With HSE06 hybrid DFT, we obtain for a MoW6Ta5(0 0 1) slab (Immm, #71) (20.3 Å thick film) a workfunction of 4.90 eV.

Calculations on a neutral missing O atom (site 4 of 4) in VMnMgP2O8F2 (P-1, #2) (calculated in a cell of 30 atoms) with r2SCAN+rVV10 yield a net spin magnetisation per cell of 12 μ_B and a maximum site-projected spin moment of 3.975 μ_B.

With DFT (PBEsol), we obtain for a Hf-on-Bi substitution in zircon-type bismuth vanadate (substituted fraction x = 1/6) a substitution energy E_sub of -4.52 eV.

Calculations on Pd4TiZr2Sb4 (I-42m, #121) with HSE06 hybrid DFT yield a mass density of 7.832 g/cm^3, a mean NN distance of 2.648 angstrom, an a-axis length of 6.260 angstrom, a length of lattice vector c of 12.37 angstrom, a mean nearest-neighbour (NN) distance of zirconium for a coordination number of 4 of 2.704 angstrom and a mean nearest-neighbour (NN) distance of titanium for a coordination number of 4 of 2.588 angstrom.

With r2SCAN meta-GGA, we obtain for PtTa2 (I4/mmm, #139) a formation enthalpy of -0.46 eV atom⁻¹.

With LDA (VWN), we obtain for an ultrathin sheet of manganese disulfide (P-3m1, #164) (thickness of 2 layers) a net spin moment of 0.96 μB/atom.

With DFT (PBEsol), we obtain for a FeRu2V5(1 0 0) slab (I4/mmm, #139) (6.2 Å thick film) an E_surf of 3.08 J/m².

Calculations on a Sr-on-K substitution in AlNaK2P2 (Ibam, #72) (substituted fraction x = 1/8) with HSE06 hybrid DFT (remark: doubtful: the moment doesn't fit the electron count, so bands are partly filled on this k-mesh) yield a theoretical largest energy gap near the Fermi level of 1.950 eV, a theoretical E_LUMO − E_HOMO of 0.000 eV, a net spin magnetisation per cell of 0.750 μ_B and a maximum site-projected spin moment of 0.048 μ_B.

Calculations on a dihafnium nitride(0 1 0) slab (Pnnm, #58) (10.9 Å thick film) with HSE06 hybrid DFT yield a density of states within about 0.2 eV of the Fermi energy of 0.448 states/eV per atom.

With DFT (PBEsol), we obtain for a neutral missing Ti atom (next to 6 C) in MoTiCN (P-3m1, #164) (calculated in a cell of 32 atoms) a density of states within about 0.4 eV of the Fermi energy of 0.349 states/eV per atom.

Calculations on a (110) slab of AgZrHfMg (roughly 9 Å in thickness, outermost Ag sites occupied by Zn) with DFT (PBEsol) yield a mean NN distance of 2.855 angstrom, a height difference Δz between the highest and lowest atoms of 6.757 angstrom and a minimum distance d_min from a substitution site to any atom in the rest of the slab of 2.785 angstrom.

Calculations on CaSrGe2N2 (P21/m, #11) with HSE06 hybrid DFT yield a theoretical electronic band gap of 0.00 eV.

With HSE03, we obtain for an AlInTe3(0 0 1) slab (P21/c, #14) (11.1 Å thick film) a theoretical electronic band gap of 1.43 eV.

With MS-PBEl, we obtain for NbTi2B4 (Immm, #71) a density of states within about 0.4 eV of the Fermi energy of 0.294 states/eV per atom.

Calculations on a PdRhLa4(1 0 1) slab (P4/mcc, #124) (4.7 Å thick film) with HSEsol yield a workfunction of 2.75 eV.

With DSH, we obtain for a S-on-O substitution in BaH4O2Br2 (C2/c, #15) (substituted fraction x = 1/16) a theoretical largest energy gap near the Fermi level of 7.253 eV and a theoretical E_LUMO − E_HOMO of 7.253 eV.

Calculations on a neutral S-on-Pb antisite defect (site 2 of 2) in Pb3Mg2S5 (C2/m, #12) (calculated in a cell of 40 atoms) with LAK yield a theoretical largest energy gap near the Fermi level of 1.243 eV and a theoretical E_LUMO − E_HOMO of 1.243 eV.

Calculations on a Pb2SrTe3(11-20) slab (P-3m1, #164) (11.5 Å thick film) with r2SCAN meta-GGA yield an E_vac − E_CBM of 3.38 eV.

With DFT-LDA, we obtain for Heusler Co2FeGe (Fm-3m, #225) (remark: doubtful) a spin polarisation near the Fermi level of -66.32 %.

Calculations on indium sulfide (Fddd, #70) with HSE06 hybrid DFT yield a theoretical direct gap E_g,dir of 1.988 eV. Experimentally, In2S3 (β, tetragonal, spinel type, I41/amd) has a smallest direct gap of 2.03 eV.

Calculations on Al substituting for Zn (6-fold site) in ZrNiZn3 (P-1) (1 in 18) with r2SCAN meta-GGA yield an a-axis length of 4.006 angstrom, a b of 5.954 angstrom, a length of lattice vector c of 6.436 angstrom, an average nearest-neighbor distance at the 6-coordinate dopant site of 2.578 angstrom and a per-atom volume change ΔV/V_0 of 0.257 %.

Calculations on an ultrathin sheet of Pb2GeBr6 (P-31m, #162) (thickness of 2 layers) with rVV10 yield a cleaving energy of 0.24 J/m².

Calculations on a neutral missing Hf atom in ZrHf2Co6Si6 (C2/m, #12) (30-atom cell, μ_i = μ_i(pure element)) with PET-OMat-S (machine-learned potential) yield an E_form of 3.80 eV.

Calculations on HfZrSSe3 (P-3m1) with r2SCAN+D3(BJ) yield an a-axis length of 3.738 angstrom and a length of lattice vector c of 24.44 angstrom.